Formula, Space group, System, Method, Remark, Result
a-HfO2 on a-SiO2, -, O atom (bonded to 2 Si at 1.70 to 1.74 Å and 1 Hf at 2.27 Å; 3.7 Å from the defect's centre; 0.1 Å into the amorphous HfO2 from the interface) at an O vacancy (charge +2; 3.1 Å into the amorphous SiO2 from the interface) in a stack, PBEsol ΔSCF on HSE06 geometries, atoms' shifts narrowly missed their lab check; one small model of the interface; includes a wider rearrangement of the stack, core-level O 1s binding-energy shift (relative to the mean line inside the amorphous HfO2 without the defect) 2.44 eV; initial-state part of the O 1s shift (relative to the mean line inside the amorphous HfO2 without the defect) 1.53 eV; final-state (screening) part of the O 1s shift (relative to the mean line inside the amorphous HfO2 without the defect) 0.91 eV
metal-insulator-metal structure with Pt(111) electrodes and an amorphous SiO2 dielectric, -, O atom (bonded to 2 Si at 1.61 to 1.62 Å with an angle of 169°; 4.9 Å into the amorphous SiO2 from the electrode's outer plane) in a stack, PBEsol ΔSCF on r2SCAN geometries, "atoms' shifts narrowly missed their lab check; one small model of the interface; the stack has a lower, rebuilt form; the shift's zero is unsure by a few tenths of an eV", core-level O 1s binding-energy shift (relative to the mean line 3 to 5.5 Å from the metal in the amorphous SiO2) 0.22 eV; initial-state part of the O 1s shift (relative to the mean line 3 to 5.5 Å from the metal in the amorphous SiO2) 0.12 eV; final-state (screening) part of the O 1s shift (relative to the mean line 3 to 5.5 Å from the metal in the amorphous SiO2) 0.10 eV
alpha-quartz SiO2, P3221, "S on O's site next to a vacancy of O, charge 0, atom: O with 2 Si at 1.61 to 1.62 Å, 3.2 Å from the defect", PBEsol ΔSCF on r2SCAN geometries, such values missed their lab check, core-level O 1s binding-energy shift (relative to the perfect crystal) 0.02 eV
amorphous In-Ga-Zn oxide (In:Ga:Zn = 4:2:3), -, "O atom (neighbours Ga at 1.83 Å (which has 4 O), Ga at 1.93 Å (4 O), In at 2.20 Å (5 O); 3.68 Å from the defect) at interstitial H (charge -1; as H on metal; nearest metals Ga at 1.8 Å, In at 1.8 Å, Zn at 2.5 Å, In at 2.8 Å and Ga at 2.8 Å)", LAK ΔSCF on r2SCAN geometries, "not checked against measurements; a learned potential made the glass; usually not the lowest form at this charge; without the cell's charged background, about 0.2 eV higher per unit of positive charge", core-level O 1s binding-energy shift (relative to its element's mean in the defect-free film) 0.33 eV
amorphous In-Ga oxide (In:Ga = 3:1), -, "O atom (neighbours In at 2.04 Å (which has 6 O), In at 2.06 Å (5 O), In at 2.07 Å (3 O); 3.63 Å from the defect) at an O vacancy (charge 0; the missing O was bonded to 4 In; nearest metals In at 1.8 Å, In at 2.2 Å, In at 2.3 Å, In at 2.4 Å and Ga at 3.6 Å)", HSE06 ΔSCF on r2SCAN geometries, not checked against measurements; a learned potential made the glass, core-level O 1s binding-energy shift (relative to its element's mean in the defect-free film) -0.57 eV
amorphous indium-zinc oxide (1:1 In:Zn), -, "O atom (of a hydroxyl; neighbours Zn at 1.97 Å (which has 4 O), Zn at 2.06 Å (4 O), Zn at 2.46 Å (5 O); H at 1.024 Å; 1.02 Å from the defect) at interstitial H (charge +1; as a hydroxyl; nearest metals Zn at 2.2 Å, Zn at 2.3 Å, In at 2.4 Å, Zn at 2.8 Å and In at 2.9 Å)", HSE06 ΔSCF on r2SCAN geometries, "a learned potential made the glass; without the cell's charged background, about 0.2 eV higher per unit of positive charge", core-level O 1s binding-energy shift (relative to its element's mean in the defect-free film) 0.64 eV
a-HfO2 on a-InGaZn4O7, -, O atom (bonded to 2 Zn at 1.99 to 2.04 Å and 2 In at 2.22 to 2.29 Å; 6.0 Å into the amorphous InGaZn4O7 from the interface) in a stack, HSE06 ΔSCF, atoms' shifts narrowly missed their lab check; one small model of the interface, core-level O 1s binding-energy shift (relative to the mean line inside the amorphous InGaZn4O7) -0.47 eV
monoclinic zirconium(IV) oxide, "P21/c, no. 14", "Mg replacing Zr, charge 0, atom: O with 1 O at 1.49 Å, 1 Mg at 2.06 Å and 1 Zr at 2.22 Å, 2.1 Å from the defect", PBEsol ΔSCF on r2SCAN geometries, such values missed their lab check, core-level O 1s binding-energy shift (relative to the same site in the perfect crystal) 2.03 eV; core-level O 1s binding-energy shift (relative to the mean over O's sites in the perfect crystal) 1.80 eV
"amorphous multicomponent oxide with In, Ga and Zn cations in a mole ratio of 1:4:1", -, "O atom (of a hydroxyl; neighbours Ga at 1.86 Å (which has 4 O), In at 2.11 Å (5 O); H at 0.994 Å; 0.99 Å from the defect) at interstitial H (charge -1; as a hydroxyl; nearest metals Ga at 2.4 Å, In at 2.4 Å, Ga at 2.6 Å, Ga at 2.7 Å and Ga at 3.3 Å)", r2SCAN ΔSCF, "a learned potential made the glass; metals trap two of the electrons, and in HSE06 such forms are almost never as stable as charge +1; includes a lasting rearrangement of the glass; without the cell's charged background, about 0.2 eV higher per unit of positive charge", core-level O 1s binding-energy shift (relative to its element's mean in the defect-free film) 1.38 eV
amorphous indium-zinc oxide (5:1 In:Zn), -, "O atom (of a hydroxyl; neighbours In at 2.19 Å (which has 5 O), In at 2.24 Å (6 O), In at 2.32 Å (3 O); H at 1.008 Å; 1.01 Å from the defect) at interstitial H (charge -1; as a hydroxyl; nearest metals In at 2.4 Å, In at 2.6 Å, In at 2.6 Å, In at 2.9 Å and In at 3.0 Å)", LAK ΔSCF on r2SCAN geometries, "a learned potential made the glass; it may ionize in a larger cell; metals trap two of the electrons, and in HSE06 such forms are almost never as stable as charge +1; includes a lasting rearrangement of the glass; without the cell's charged background, about 0.2 eV higher per unit of positive charge", core-level O 1s binding-energy shift (relative to its element's mean in the defect-free film) 1.52 eV
low-density non-crystalline InGaZnO4 (mass density 5.53 g/cm³), -, "O atom (neighbours Ga at 1.85 Å (which has 4 O), Zn at 1.87 Å (3 O), Ga at 2.13 Å (5 O), In at 2.28 Å (6 O)), defect-free, quenched sample 3", LAK ΔSCF on r2SCAN geometries, not checked against measurements; a learned potential made the glass, core-level O 1s binding-energy shift (relative to its element's mean in the defect-free film) 0.25 eV
"amorphous multicomponent oxide with In, Ga and Zn cations in a mole ratio of 5:1:6", -, "O atom (of a hydroxyl; neighbours Zn at 2.01 Å (which has 4 O), In at 2.17 Å (5 O), Zn at 2.32 Å (5 O); H at 0.990 Å; 0.99 Å from the defect) at interstitial H (charge +1; as a hydroxyl; nearest metals Zn at 2.4 Å, Zn at 2.4 Å, In at 2.5 Å, Zn at 2.8 Å and In at 2.9 Å)", r2SCAN ΔSCF, "a learned potential made the glass; without the cell's charged background, about 0.2 eV higher per unit of positive charge", core-level O 1s binding-energy shift (relative to its element's mean in the defect-free film) 1.19 eV
Al2O3 on As-terminated In0.5Ga0.5As(001), -, O atom (bonded to 4 Al at 1.88 to 2.15 Å; 1.8 Å into the amorphous Al2O3 from the interface) in a stack, HSE06 ΔSCF, atoms' shifts narrowly missed their lab check; one small model of the interface; the alloy is an ordered stand-in, core-level O 1s binding-energy shift (relative to the mean line inside the amorphous Al2O3) -0.45 eV
amorphous indium-zinc oxide (1:3 In:Zn), -, "O atom (neighbours Zn at 1.97 Å (which has 3 O), In at 2.10 Å (5 O), In at 2.21 Å (6 O), Zn at 2.23 Å (4 O); 2.64 Å from the defect) at an O vacancy holding one H (charge +1; as H on metal; the missing O was bonded to 4 Zn; nearest metals Zn at 1.7 Å, Zn at 2.0 Å, Zn at 2.4 Å, Zn at 2.6 Å and Zn at 3.4 Å)", LAK ΔSCF on r2SCAN geometries, "not checked against measurements; a learned potential made the glass; includes a lasting rearrangement of the glass; without the cell's charged background, about 0.2 eV higher per unit of positive charge", core-level O 1s binding-energy shift (relative to its element's mean in the defect-free film) 0.15 eV
amorphous In-Ga-Zn oxide (In:Ga:Zn = 2:1:3), -, O atom (of those within 4 Å) whose 1s level changes most at interstitial H (charge -1), LAK ΔSCF on r2SCAN geometries, "not checked against measurements; a learned potential made the glass; without the cell's charged background, about 0.2 eV higher per unit of positive charge; some sites aren't minima in HSE06; some sites include a lasting rearrangement of the glass; most sites probably have a lower form", "core-level O 1s binding-energy shift (relative to its element's mean in the defect-free film, mean over 8 sites) -0.19 eV; core-level O 1s binding-energy shift (relative to its element's mean in the defect-free film, lowest of 8 sites) -0.59 eV; core-level O 1s binding-energy shift (relative to its element's mean in the defect-free film, highest of 8 sites) 0.37 eV"
"amorphous multicomponent oxide with In, Ga and Zn cations in a mole ratio of 1:1:2", -, "O atom (neighbours Zn at 1.92 Å (which has 4 O), Zn at 1.97 Å (6 O), In at 2.12 Å (5 O), Ga at 2.17 Å (6 O); 2.95 Å from the defect) at an O vacancy (charge 0; the missing O was bonded to 1 In, 1 Ga and 2 Zn; nearest metals Zn at 1.8 Å, Ga at 2.1 Å, In at 2.5 Å, Zn at 2.6 Å and Zn at 2.9 Å)", HSE06 ΔSCF on r2SCAN geometries, not checked against measurements; a learned potential made the glass, core-level O 1s binding-energy shift (relative to its element's mean in the defect-free film) -0.44 eV
GaN (gallium mononitride), -, "O replacing N complexed with Ge replacing Ga, charge 0, atom: O with 3 Ga at 1.88 to 1.89 Å, part of the defect", HSE06 ΔSCF on r2SCAN geometries, such values missed their lab check, core-level O 1s binding-energy shift (relative to O on N's site at charge +1) -1.99 eV
Al2O3-on-Al0.25Ga0.75N heterostructure with (0001) substrate orientation, -, O atom (bonded to 3 Ga at 1.92 to 2.23 Å and 1 Al at 1.94 Å; 0.1 Å from the defect's centre; 1.4 Å into the Al0.25Ga0.75N from the interface at the Ga face (0001) of Al0.25Ga0.75N) at an N vacancy (charge +3; 1.5 Å into the Al0.25Ga0.75N from the interface at the Ga face (0001) of Al0.25Ga0.75N) in a stack, PBEsol ΔSCF on HSE06 geometries, atoms' shifts narrowly missed their lab check; one small model of the interface; the glass has partly ordered; includes a wider rearrangement of the stack; atoms move off their sites; includes this model's interface dipole; not converged with the cell's size, core-level O 1s binding-energy shift (relative to the mean line inside the amorphous Al2O3 without the defect) 1.84 eV; initial-state part of the O 1s shift (relative to the mean line inside the amorphous Al2O3 without the defect) 3.03 eV
"bare Si(100), with buckled dimers (p(2×2))", -, "O atom (in CHO2; bonded to C) of reacted HCOOH (split into CHO2 (on Si) and H (on Si)), coverage 0.85 per nm²", r2SCAN ΔSCF on r2SCAN+rVV10 geometries, "not checked against measurements; other products may be lower; less sure, as electrons probably drifted into a level that the hole pulls down", core-level O 1s binding-energy shift (relative to O bonded to C in gaseous HCOOH) -1.99 eV; final-state (screening) part of the O 1s shift (relative to O bonded to C in gaseous HCOOH) -2.41 eV
bare anatase TiO2(101), -, "O atom (in Cl3MoO; bonded to Mo, and to Ti of the surface) of reacted MoOCl4 (split into Cl3MoO (on O and Ti) and Cl (on Ti)), coverage 0.86 per nm²", r2SCAN ΔSCF on r2SCAN+rVV10 geometries, not checked against measurements; other products may be lower, core-level O 1s binding-energy shift (relative to O bonded to Mo in gaseous MoOCl4) -1.93 eV; initial-state part of the O 1s shift (relative to O bonded to Mo in gaseous MoOCl4) -0.58 eV; final-state (screening) part of the O 1s shift (relative to O bonded to Mo in gaseous MoOCl4) -1.35 eV
a-ZrO2 on a-SiO2, -, O atom (bonded to 4 Zr at 2.18 to 2.27 Å; 2.0 Å into the amorphous ZrO2 from the interface) in a stack, PBEsol ΔSCF on HSE06 geometries, atoms' shifts narrowly missed their lab check; one small model of the interface, core-level O 1s binding-energy shift (relative to the mean line inside the amorphous ZrO2) 0.46 eV; initial-state part of the O 1s shift (relative to the mean line inside the amorphous ZrO2) 0.42 eV; final-state (screening) part of the O 1s shift (relative to the mean line inside the amorphous ZrO2) 0.04 eV
"amorphous multicomponent oxide with In, Ga and Zn cations in a mole ratio of 2:1:2", -, "O atom (neighbours Zn at 1.96 Å (which has 4 O), Zn at 2.06 Å (5 O), In at 2.11 Å (4 O), In at 2.17 Å (6 O)), defect-free, quenched sample 1", LAK ΔSCF on r2SCAN geometries, not checked against measurements; a learned potential made the glass, core-level O 1s binding-energy shift (relative to its element's mean in the defect-free film) 0.30 eV
cubic Sc2O3, Ia-3, "F on O's site next to interstitial H, charge 0, atom: O with 4 Sc at 2.03 to 2.18 Å, 4.2 Å from the defect", PBEsol ΔSCF on r2SCAN geometries, such values missed their lab check, core-level O 1s binding-energy shift (relative to the perfect crystal) 0.24 eV
SiO2/Si(111), -, O atom (bonded to 2 Si at 1.61 to 1.65 Å with an angle of 152°; 4.2 Å from the defect's centre; 0.9 Å into the amorphous SiO2 from the interface) at interstitial H (charge -1; 0.6 Å into the amorphous SiO2 from the interface) in a stack, HSE06 ΔSCF, atoms' shifts narrowly missed their lab check; one small model of the interface; a lower structure may be missing, core-level O 1s binding-energy shift (relative to the same atom without the defect) -0.38 eV
a-Al2O3 on a-SiO2, -, O atom (bonded to 3 Al at 1.77 to 1.88 Å; 2.3 Å from the defect's centre; 3.7 Å into the amorphous Al2O3 from the interface) at interstitial H (charge -1; 2.2 Å into the amorphous Al2O3 from the interface) in a stack, HSE06 ΔSCF, atoms' shifts narrowly missed their lab check; one small model of the interface; includes a wider rearrangement of the stack, core-level O 1s binding-energy shift (relative to the same atom without the defect) 0.47 eV
amorphous In-Ga oxide (In:Ga = 1:1), -, "O atom (neighbours Ga at 1.93 Å (which has 4 O), In at 2.08 Å (5 O), In at 2.22 Å (6 O), In at 2.32 Å (6 O); 2.05 Å from the defect) at an O vacancy (charge +2; the missing O was bonded to 4 In; nearest metals In at 2.1 Å, In at 2.2 Å, In at 2.5 Å, In at 2.7 Å and Ga at 3.7 Å)", HSE06 ΔSCF on r2SCAN geometries, "not checked against measurements; a learned potential made the glass; without the cell's charged background, about 0.2 eV higher per unit of positive charge", core-level O 1s binding-energy shift (relative to its element's mean in the defect-free film) 0.54 eV
alpha-aluminum(III) oxide, "R-3c, no. 167", "P replacing Al, charge -4, atom: O with 3 Al at 1.76 to 2.02 Å, 1 P at 1.81 Å and 1 O at 2.22 Å, 1.8 Å from the defect", r2SCAN ΔSCF, such values missed their lab check, core-level O 1s binding-energy shift (relative to the perfect crystal) -2.39 eV; initial-state part of the O 1s shift (relative to the perfect crystal) -2.09 eV; final-state (screening) part of the O 1s shift (relative to the perfect crystal) -0.30 eV
adsorbate-free Ir(111), -, "O atom (bonded to 2 H, and to Ir of the surface) of intact adsorbed H2O, coverage 0.98 per nm²", PBEsol ΔSCF on r2SCAN+rVV10 geometries, not checked against measurements, "core-level O 1s binding-energy shift (relative to O bonded to 2 H in gaseous H2O, after adding the adsorbate-free surface's work function) -1.22 eV"
W(110)/m-HfO2(010)/W(110) MIM structure with 5.6 added oxygen atoms per nm², -, O atom (bonded to 3 Hf at 2.06 to 2.15 Å; 4.6 Å into the monoclinic HfO2(010) from the electrode's outer plane) in a stack, LAK ΔSCF on r2SCAN geometries, atoms' shifts narrowly missed their lab check; one small model of the interface; the shift's zero is unsure by a few tenths of an eV, core-level O 1s binding-energy shift (relative to the mean line 3 to 5.5 Å from the metal in the monoclinic HfO2(010)) -0.24 eV
bare C54-phase TiSi2(001), -, "O atom (bonded to 2 Si and Ti of the surface) of reacted O3 (split into 3 × O (on Si and Ti)), coverage 0.64 per nm²", PBEsol ΔSCF on r2SCAN+rVV10 geometries, "not checked against measurements; the thin slab distorts; the surface is metastable, as it has a lower form; other products may be lower", "core-level O 1s binding-energy shift (relative to O bonded to O in gaseous O3, after adding the adsorbate-free surface's work function) -6.18 eV"
"amorphous multicomponent oxide with In, Ga and Zn cations in a mole ratio of 3:2:1", -, "O atom (neighbours Ga at 1.92 Å (which has 5 O), In at 2.09 Å (5 O), In at 2.16 Å (6 O), In at 2.47 Å (5 O); 3.69 Å from the defect) at an O vacancy (charge +2; the missing O was bonded to 2 In and 2 Ga; nearest metals In at 2.2 Å, Ga at 2.2 Å, Ga at 2.3 Å, In at 2.4 Å and In at 3.0 Å)", LAK ΔSCF on r2SCAN geometries, "not checked against measurements; a learned potential made the glass; includes a lasting rearrangement of the glass; without the cell's charged background, about 0.2 eV higher per unit of positive charge", core-level O 1s binding-energy shift (relative to its element's mean in the defect-free film) -0.34 eV
amorphous SiO2 on amorphous InGaZnO4, -, O atom (bonded to 2 Ga at 1.81 to 1.82 Å with an angle of 112°; 1.8 Å from the defect's centre; 3.9 Å into the amorphous InGaZnO4 from the interface) at a Ga vacancy with added H (charge +1; spin moment 1 μB; 2.8 Å into the amorphous InGaZnO4 from the interface) in a stack, r2SCAN ΔSCF on HSE06 geometries, atoms' shifts narrowly missed their lab check; one small model of the interface; the mean of any spin-split line; includes a wider rearrangement of the stack, core-level O 1s binding-energy shift (relative to the same atom without the defect) -1.13 eV